- copper niobium antimonide (CuNb<sub>2</sub>Sb<sub>3</sub>) [P-4m2, no. 115], +1.5% [001] uniaxial strain: PBEsol (remark: without LO-TO splitting) highest-frequency Γ mode without LO–TO splitting 225 cm^-1
- calcium copper carbide (CaCu<sub>2</sub>C<sub>2</sub>) [Fddd, no. 70], in the unit cell of CaRu<sub>2</sub>C<sub>2</sub>: PBEsol total EPC strength λ 1.008, electron mean free path at 300 K 2.154 nm
- Rh-Ni-Au compound Rh<sub>4</sub>NiAu [P4/mmm, no. 123]: GAM DOS within ~0.2 eV of E<sub>F</sub> 1.948 states/eV per atom
- ordered Hf<sub>0.5</sub>Ti<sub>0.5</sub>Au [P4mm, no. 99], -2.25% biaxial strain parallel to (001): optPBE-vdW (remark: without LO-TO splitting) highest-frequency Γ mode without LO–TO splitting 244 cm^-1
- ordered In<sub>0.4</sub>Ga<sub>0.2</sub>Al<sub>0.4</sub>P [I-4m2, no. 119]: PET-OMAD-S (machine-learned potential) VRH shear modulus G 35.59 GPa, Young's modulus (Voigt–Reuss–Hill average) 92.07 GPa, elastic stiffness constant C<sub>11</sub> 130.4 GPa, elastic stiffness constant C<sub>12</sub> 34.66 GPa, elastic stiffness constant C<sub>13</sub> 58.05 GPa, elastic stiffness constant C<sub>33</sub> 106.2 GPa
- TlNO3 [R3m], on the lattice of KNO3: LC-ωPBE calculated minimum direct band gap 9.333 eV
- Te2O3F2 [P-1], +2% biaxial strain in the (001) plane: r2SCAN+D3(BJ) atomic volume 15 Å³ per atom
- Ni<sub>4</sub>SiAs<sub>3</sub> [P-6m2, no. 187]: PET-OMat-S (machine-learned potential) atomic volume 14 Å³ per atom
- Pb<sub>4</sub>CdSTe<sub>4</sub> [R-3m, no. 166], ε<sub>biax</sub> = +1.6% in the (0001) plane, all other strains zero: HSE06 lowest q = 0 optical phonon frequency ν<sub>opt</sub> (minus sign if imaginary) -28.42 cm^-1
- CaSiO<sub>2</sub>S [P4mm, no. 99]: MACE-MPA-0 (machine-learned potential) lowest q = 0 optical phonon frequency ν<sub>opt</sub> (minus sign if imaginary) 185.8 cm^-1
- Rh<sub>3</sub>P<sub>3</sub>I<sub>5</sub>Cl [P31m, no. 157]: r2SCAN+rVV10 (remark: doubtful: it includes the strain energy of another functional's geometry) enthalpy of mixing ΔH<sub>mix</sub> from the P3m1 end members RhPCl<sub>2</sub> and RhPI<sub>2</sub> 13.69 meV atom⁻¹
- Cd2Zn2SeTe3 [P3m1]: r²SCAN orientationally averaged effective hole mass (harmonic average) 0.249 mₑ
- VRu2Si [P4/mmm]: RPA@r2SCAN E<sub>f</sub> -0.5 eV per atom
- MgGaScSe2Te2 [C2]: r²SCAN (remark: without LO-TO splitting) highest-frequency Γ mode without LO–TO splitting 279 cm^-1
- CdZn3Se3Te [Pmm2], -1.2% uniaxial strain along [010]: Stillinger-Weber (force field) strain energy 1.067 meV atom⁻¹, σ<sub>uniaxial</sub> (tensile > 0) -1.129 GPa
- ordered BeTe<sub>0.25</sub>S<sub>0.75</sub> [Pm, no. 6]: rVV10 E<sub>f</sub> -0.8 eV per atom
- CBiO<sub>3</sub> [R-3m, no. 166]: HSE06+D3 atomic volume 14 Å³ per atom
- hexagonal Pd<sub>2</sub>Ge [P-62m, no. 189]: r²SCAN E<sub>f</sub> -0.5 eV per atom
- Ca2BiSb2 [Immm], +2.4% biaxial strain in the (100) plane: PET-MAD-S 1.6 (machine-learned potential) strain energy 7.311 meV atom⁻¹, mean biaxial stress (tension positive) 1.544 GPa
- Hg<sub>4</sub>Zn<sub>2</sub>S<sub>3</sub>Se<sub>3</sub> [P3m1, no. 156], -1.5% biaxial strain parallel to (0001): Stillinger-Weber (force field) atomic volume 24 Å³ per atom
- MgVFe4 [F-43m]: PET-OMat-S (machine-learned potential) VRH shear modulus G 80.46 GPa, Young's modulus (Voigt–Reuss–Hill average) 188.2 GPa, elastic stiffness constant C<sub>11</sub> 183.0 GPa, elastic stiffness constant C<sub>12</sub> 51.04 GPa, elastic stiffness constant C<sub>44</sub> 91.87 GPa, VRH Poisson's ratio 0.170
- Y-Cu-Sn compound Y<sub>2</sub>Cu<sub>2</sub>Sn [Cmmm, no. 65]: HISS DOS within ~0.2 eV of E<sub>F</sub> 0.525 states/eV per atom
- Cd<sub>2</sub>ZnS<sub>2</sub>Se [Imm2, no. 44]: PET-OMAD-S (machine-learned potential) E<sub>f</sub> -0.7 eV per atom
- AuBiO4 [I-4]: optB88-vdW (remark: doubtful) orientationally averaged effective hole mass (harmonic average) 2.122 mₑ